Formula	Space group	Functional	ΔHf [eV atom⁻¹]
MoReSe4	Cm, #8	r2SCAN+D3(BJ)	-0.46